Task: estimate the RPBE//rev-vdW-DF2 result for decomposition of adsorbed CH₂C to adsorbed CH₂ and adsorbed atomic carbon on the Ru(101̄1) surface (remark: not checked against measurements).
Answer: reaction energy (each species adsorbed separately) -0.33 eV

Task: estimate the rev-vdW-DF2 result for the reaction H2* → 2 H* on Al-terminated θ-CuAl2(001) precovered with 9.6 Cl per nm² (1.46 nm² surface supercell) (remark: not checked against measurements; the surface itself rearranges; the layer has a lower arrangement that the search missed; may include a further rebuilding of the surface).
Answer: reaction energy (each species adsorbed separately) -0.41 eV

Q: What does optB88-vdW//rev-vdW-DF2 give for CH₃C(CH₃)NCCH(ads) → CH₃C(CH₃)N(ads) + CHC(ads) on mixed-terminated (Co/Si) CoSi(100) (remark: not checked against measurements)?
A: The reaction energy (each species adsorbed separately) is -0.35 eV.

Q: What does optB88-vdW//rev-vdW-DF2 give for *RuO₃ → *RuO₂ + *O on RuAl(100) (Al-terminated) (remark: this method puts whole depositions too far uphill)?
A: The reaction energy (each species adsorbed separately) is -0.94 eV.

Q: What does optB88-vdW//r2SCAN+rVV10 give for the reaction SiHCl3 → SiHCl2* + Cl* (opening one of the surface's Si-Si bonds) on Si(100)-2×1:H, with a single H on every dimer atom (1.18 nm² surface unit cell) (remark: not checked against measurements)?
A: The reaction energy (from the separated reactants to the adsorbed products) is -0.21 eV.

Q: What does r2SCAN+rVV10//rev-vdW-DF2 give for Mo(NH₃)Cl₃* → MoCl₃* + NH₃* on the Mo/N-terminated β-Mo₂N(001) surface (remark: this method puts whole depositions too far uphill; the program warned about an electronic state)?
A: The reaction energy (each species adsorbed separately) is 0.18 eV.

Task: estimate the r2SCAN+rVV10//rev-vdW-DF2 result for the reaction HCN* → CH* + N* on Si-terminated Mo5Si3(110) (remark: not checked against measurements).
Answer: reaction energy (each species adsorbed separately) -0.85 eV

Task: estimate the optB88-vdW//r2SCAN+rVV10 result for the reaction Hf(NEtMe)4 → Hf(NEtMe)3* + NEtMe* (Hf(NEtMe)4 = tetrakis(ethylmethylamido)hafnium) at a full inhibitor layer of bis(dimethylamino)dimethylsilane (bound by SiMe2(NMe2)2 → SiC4H12N* + C2H6N*; 1.3 per nm²) on bare W(110) (1.48 nm² cell) (remark: not checked against measurements; the inhibitors move aside, over an unknown barrier).
Answer: reaction energy (from the separated reactants to the adsorbed products) 1.39 eV

Q: What does rev-vdW-DF2//r2SCAN+rVV10 give for the reaction SiH2* → SiH* + H* (decomposition of an adsorbed fragment; the group's H moves to a surface Ge atom that is bonded to its site) bridging neighbouring atoms of two dimers in one row (Ge and Ge) on otherwise unpassivated Ge(001)-(2×1) (surface cell area 2.56 nm²) (remark: not checked against measurements)?
A: The reaction energy is 0.41 eV and the reaction energy (to the product, at the best site found) is -0.13 eV.

Q: What does RPBE//rev-vdW-DF2 give for N₂H₄* → 2 NH₂* on F-precovered Mo(110) (10.7 F/nm²) (1.12 nm² surface supercell) (remark: not checked against measurements; the layer has a lower arrangement that the search missed)?
A: The reaction energy (each species adsorbed separately) is -1.78 eV.

Task: estimate the rev-vdW-DF2 result for SiI₃CH₂CHCH₂(ads) → SiI₂CH₂CHCH₂(ads) + I(ads) on Si-terminated IrSi(011) (axes b < a < c) (remark: not checked against measurements).
Answer: reaction energy (each species adsorbed separately) -1.83 eV

Task: estimate the optB88-vdW//rev-vdW-DF2 result for the reaction CH3* → CH2* + H* on Si-terminated ZrSi2(021) (axes c < a < b) (remark: not checked against measurements).
Answer: reaction energy (each species adsorbed separately) 0.30 eV

Task: estimate the r2SCAN+rVV10//rev-vdW-DF2 result for adsorbed H₂O + adsorbed Cl → adsorbed HCl + adsorbed OH on Si-terminated TaSi₂(101̄2) (remark: not checked against measurements).
Answer: reaction energy (each species adsorbed separately) 0.48 eV

Q: What does r2SCAN+rVV10//rev-vdW-DF2 give for CHCHCHCHCHO* → CHCHCHCHCO* + H* on Rh(111) (remark: not checked against measurements; the slab's lower magnetic state isn't used)?
A: The reaction energy (each species adsorbed separately) is -0.47 eV.

Task: estimate the rev-vdW-DF2//r2SCAN+rVV10 result for the reaction Hf(NEtMe)4 → Hf(NEtMe)3* + NEtMe* (with further changes of bonds; Hf(NEtMe)4 = tetrakis(ethylmethylamido)hafnium) on (0001) surface of wurtzite CoO bearing 5.7 bridging OH groups per square nanometre, representing cobalt native oxide (1.40 nm² surface unit cell) (remark: not checked against measurements; other bonds change too; this method nearly closes the oxide's gap).
Answer: reaction energy (from the separated reactants to the adsorbed products, with the surface annealed) -2.37 eV

Task: estimate the rev-vdW-DF2 result for the reaction Ni(Cp)* → Ni(cyclo[CCHCHCHCH])* + H* on Ni/Si-terminated NiSi(010) (axes b < a < c) (remark: this method puts whole depositions too far uphill).
Answer: reaction energy (each species adsorbed separately) 0.23 eV

Q: What does rev-vdW-DF2 give for CH₃N* → CH₂N* + H* on Si-terminated TiSi(210) (b < c < a) (remark: not checked against measurements)?
A: The reaction energy (each species adsorbed separately) is 0.53 eV.

Q: What does r2SCAN+rVV10//rev-vdW-DF2 give for the surface reaction CO₂_ads → CO_ads + O_ads on tetragonal MoSi₂(110) terminated by both Mo and Si atoms (remark: not checked against measurements)?
A: The reaction energy (each species adsorbed separately) is -1.25 eV.

Task: estimate the optB88-vdW//r2SCAN+rVV10 result for the reaction Ru(CO)3(tmm·H)* + H2 → RuH(CO)3(tmm·H)* + H* (with that H on an atom that held the fragment) on amorphous SiO₂ (4.1 OH per nm²) with Ru(tmm)(CO)₃ chemisorbed as O-Ru(CO)₃(tmm·H)* via H transfer from O-H* to the tmm ligand (1.45 nm² surface unit cell) (remark: not checked against measurements; a product has no bond to the surface, and might desorb; one patch of a glass that a learned potential made; other bonds change too; the slab has a lower form).
Answer: reaction energy (from the separated reactants to the adsorbed products) -0.30 eV

Task: estimate the optB88-vdW//r2SCAN+rVV10 result for the reaction Ru(tmm)(CO)3 → Ru(tmm)(CO)2* + CO (Ru(tmm)(CO)3 = tricarbonyl(trimethylenemethane)ruthenium) at a full inhibitor layer of trimethoxy(propyl)silane (bound by Si(nPr)(OMe)3 + H* → SiC5H13O2* + CH4O; 2.0 per nm²), less one molecule per cell, on a-WO₃ surface (4.1 OH nm⁻²) representing the native oxide of tungsten (1.46 nm² surface unit cell) (remark: not checked against measurements; one patch of a glass that a learned potential made).
Answer: reaction energy (from the separated reactants to the separated products) 0.89 eV

Q: What does rev-vdW-DF2 give for SiF* + H* → HF* + Si* on an Si-terminated NiSi₂(111) slab (remark: not checked against measurements)?
A: The reaction energy (each species adsorbed separately) is 1.00 eV.

Task: estimate the rev-vdW-DF2//r2SCAN+rVV10 result for the reaction As (second layer) + Si (top layer) → As (top layer) + Si (second layer) (direct exchange between the top two layers; the two bonded atoms swap places directly, with no adatom or vacancy to help) on bare Si(001)-(2×1) surface, biaxial strain +1.5% (surface cell area 2.44 nm²) (remark: not checked against measurements; a bare dimer is flat rather than buckled in some state; on this stretched face a flat dimer may be lower).
Answer: reaction energy -0.66 eV

Task: estimate the r2SCAN+rVV10 result for the reaction Si-O + H2O → Si-OH + H-O of one molecule with one Si-O bond in amorphous La2Si2O7 (at one 1.64 Å bond picked as typical, with the attacked Si bonded to 4 O, and the leaving O to 1 Si and 2 La at angles of 95° and 118° to the bond) (remark: this method missed its lab check on reaction energies; a learned potential made the glass; other bonds change too; the search is unsure in glasses with a metal).
Answer: reaction energy (from the free gas and the empty glass, negative if favourable) 0.01 eV

Task: estimate the ωB97M-V//r2SCAN+rVV10 result for the reaction O-H* + AsH3 → O-AsH2* + H2 on amorphous Si₂N₂O functionalized with NH₂ at 1.7/nm², OH at 3.4/nm² and NH at 3.4/nm² (1.18 nm² surface unit cell) (remark: not checked against measurements; its edge-sharing tetrahedra may be unusually reactive; one patch of a glass that a learned potential made; the slab has a lower form).
Answer: reaction energy (from the separated reactants to the adsorbed products) 0.33 eV, reaction energy (from the separated reactants to the separated products) 0.38 eV, reaction energy (from the separated reactants to the separated products, with the surface annealed) 0.28 eV and desorption energy of the gaseous product 0.05 eV

Task: estimate the RPBE//rev-vdW-DF2 result for the reaction NiCp(NO)* → Ni(NO)* + (Cp)* on Al/Ni-terminated NiAl(110) (remark: this method puts whole depositions too far uphill).
Answer: reaction energy (each species adsorbed separately) 1.01 eV

Q: What does optB88-vdW//rev-vdW-DF2 give for the COH* → OH* + C* step on silicon-terminated C54-TiSi₂(111) (remark: not checked against measurements; the surface itself rearranges)?
A: The reaction energy (each species adsorbed separately) is -1.64 eV.

Task: estimate the HSE06-D3(BJ)//r2SCAN+rVV10 result for the etch step *Hf + *OH + HBr(g) → *Hf-Br + H2O(g) (HBr turning OH into H2O; once the site has reacted with 1 HBr) on clean (1̄11)-oriented slab of monoclinic HfO₂ (surface unit cell of 1.31 nm²) (remark: not checked against measurements; other bonds change too).
Answer: reaction energy (from the separated reactants to the separated products) -0.36 eV and desorption energy of the gaseous product 0.63 eV

Q: What does RPBE//rev-vdW-DF2 give for CF₂O* → CF₂* + O* on Ir(211) (remark: not checked against measurements)?
A: The reaction energy (each species adsorbed separately) is -0.53 eV.

Task: estimate the r2SCAN+rVV10//rev-vdW-DF2 result for the conversion of adsorbed TiBr₄ and adsorbed AlI₂ into adsorbed AlBrI₂ and adsorbed TiBr₃ on Al-terminated Al₃Ti(110) (remark: this method puts whole depositions too far uphill; may include the slab's own magnetism; the program warned about an electronic state).
Answer: reaction energy (each species adsorbed separately) 0.10 eV

Q: What does r2SCAN on r2SCAN+rVV10 geometries give for the reaction Si-Si + H2O → Si-OH + H-Si of one molecule with one Si-Si bond in glassy SiO_x at x = 1.75 (Si₄₀O₇₀ structural model) (site-averaged over 3 representative bonds) (remark: the same calculation in r2SCAN+rVV10 missed its lab check on reaction energies; the glass is a bond-switching model; many such bonds gave no path)?
A: The reaction energy (from the free gas and the empty glass, negative if favourable) is -0.17 eV.

Task: estimate the rev-vdW-DF2 result for CNH* dissociation into NH* and C* on the Ru/Si-terminated (110) surface of CsCl-type RuSi (remark: not checked against measurements).
Answer: reaction energy (each species adsorbed separately) 0.13 eV

Task: estimate the PBE0-D3(BJ) on r2SCAN+rVV10 geometries result for the reaction Si-O + HBr → Si-Br + H-O of one molecule with one Si-O bond in organosilicate glass (SiCOH) with 25% of its bridges as Si-CH₂-Si (Si₃₂C₁₆O₄₈H₃₂ model) (representative scissile bond of 1.62 Å, attacked Si center 4-fold coordinated by O, departing O 2-fold by Si with a bond angle of 136°) (remark: the same calculation in r2SCAN+rVV10 missed its lab check on reaction energies; the glass is a bond-switching model; the attacked bond doesn't fully break).
Answer: reaction energy (from the free gas and the empty glass, negative if favourable) 1.13 eV